DFT results

## supported Zn_6 cluster on bare TiN(111), Ti-terminated, lowest-energy 3D or upright configuration
GGA-PBEsol results
remark: the slab's magnetism may be an artefact
minimum intra-cluster Zn-Zn bond length: 2.47 Å
closest contact with a surface Ti atom: 2.54 Å
cluster net charge from Bader analysis: -2.26 e
sum of the Hirshfeld spin moments of the cluster atoms: 0.0 μB
adhesion energy relative to the free cluster frozen in its supported geometry (positive = bound): 10.13 eV

## one W atom adsorbed on 4% biaxially tensile-strained free-standing monolayer h-BN with a single B vacancy
rev-vdW-DF2 on r2SCAN+rVV10 geometries results
remark: the same calculation in r2SCAN+rVV10 missed its lab check
adsorption energy at the most stable site, relative to the isolated atom (positive = bound): 11.06 eV
transition-state energy for penetration relative to the free atom: -10.61 eV
energy change from an adatom on the pristine sheet to the most stable site: -10.62 eV
E_TS for penetration vs. adatom on the pristine sheet: -10.17 eV

## polar orthorhombic (Pca2_1) Hf0.5Zr0.5O2, Gd on 12.5% of cation sites, Ti on 6.25% of cation sites, compensating O vacancies on 3.12% of O sites, zero external stress, single Hf13Zr13Gd4Ti2O62 SQS cell, concerted ferroelectric switching by O migration across the cation layers via Pbcm
r2SCAN+rVV10 results
remark: not checked against measurements; the polar phase is strongly distorted
polarization switching barrier: 142.8 meV per formula unit
ΔE between final and initial polarization states, E_final − E_initial, with dopants kept on their original sites: 45.1 meV per formula unit
c-axis spontaneous polarization, half the polarization change on switching: 69.9 μC cm⁻²

## Ru(0001), with a full layer of H in fcc hollows, C atom (in C9H24NO3Si, which has no bond to the surface; bonded to 2 H and 2 C) of reacted (3-aminopropyl)triethoxysilane (turned into C9H24NO3Si (with H from the slab, with no bond to the surface)), coverage 0.63 per nm²
PBEsol ΔSCF on r2SCAN+rVV10 geometries results
remark: not checked against measurements; other products may be lower; the hole is probably overscreened in this small cell
core-level C 1s binding-energy shift (relative to C bonded to 2 H and 2 C in gaseous APTES, after adding the adsorbate-free surface's work function): 0.85 eV

## amorphous indium gallium zinc oxide with an atomic ratio of In:Ga:Zn = 4:1:1, H atom (neighbours In at 1.82 Å (which has 5 O), In at 2.12 Å (5 O), Zn at 2.24 Å (4 O); nearest O at 2.36 and 2.51 Å) at interstitial H (charge -1; as H on metal; nearest metals In at 1.8 Å, In at 2.1 Å, Zn at 2.2 Å, Zn at 2.8 Å and Ga at 3.0 Å)
HSE06 on r2SCAN geometries results
remark: such values missed their lab check, which had only other elements; a learned potential made the glass; the structure isn't a minimum in HSE06; usually not the lowest form at this charge
²H C_Q: 0.058 MHz
EFG asymmetry parameter η: 0.28

## cubic indium oxide, V_O–H_i center, spin magnetic moments of 0 and 1 μB in charge states +3 and +2, respectively
HISS results
remark: one charge is never the lowest (negative U); the pair isn't bound at some charges; the host also self-traps holes; from an extrapolated curve; such barriers missed their lab check, and real ones can be far lower
Marcus barrier height for hole trapping at the defect with charge +2: 1.96 eV

## pristine aluminum (111) substrate, C atom (in C2H6N; bonded to 3 H and N; one of 2 alike) of the adsorbed product of the step SiMe3(NMe2) → SiMe3* + NMe2*, coverage 0.91 × 10¹⁴ cm⁻²
r2SCAN on r2SCAN+rVV10 geometries results
remark: the product may have lower forms
ground-state Bader charge of C: 0.34 e
atoms-in-molecules (AIM) charge on C with the core vacancy present and its charge counted: -0.77 e
change in adsorbate Bader electron population from the ground state to the core-hole state (overestimates electron transfer): 0.44

## tellurium-doped 4H-SiC (P6_3mc) containing 1.3×10²¹ cm⁻³ of substitutional Te_C (2.78% of that sublattice), periodic array of neutral dopants, site beside 4 Si (hexagonal), at the undoped r2SCAN lattice, site symmetry m, no spin-orbit coupling
HSE06 on r2SCAN geometries results
remark: not checked against measurements; another form is close in energy, and other methods may prefer it; the valence band edge is ill-defined
shift on doping of the fourth-lowest level into which the valence band edge splits: 0.532 eV
spectral weight of the fourth-lowest level into which the valence band edge splits: 20 %

## hydroxylated α-Al2O3(0001) surface (15.3 bridging OH nm⁻²), reaction O-H* + InMe3 → O-InMe2* + CH4 (first ligand exchange), periodic surface cell, 1.37 nm²
transition-state theory on ωB97M-V//r2SCAN+rVV10 results
remark: r2SCAN+rVV10 missed its lab check on barriers
log10 of the rate constant in s⁻¹ from the adsorbed state at 400 °C: 4.9

## elementary step CHCCH* + * → CHC* + CH* on Si-terminated TaSi2(10-12)
optB88-vdW//rev-vdW-DF2 results
remark: not checked against measurements; the surface itself rearranges
reaction energy E_rxn, non-interacting separate adsorbates: -0.24 eV

## wurtzite AlN with Be on 25% of the cation sites and Ge on 25% of the cation sites, stress-free, one quasi-random Al24Be12Ge12N48 cell
LDA results
remark: the same calculation in r2SCAN+rVV10 missed its lab check
kt²: 3.3 %

## N on O's site in amorphous In-Zn oxide (In:Zn = 5:1)
HSE results
remark: a learned potential made the glass; not checked against measurements, and a related check on crystals missed
σ of ε(+1/-1) over sites: 0.30 eV
σ[ε(+1/-1) − E_V] over sites: 0.37 eV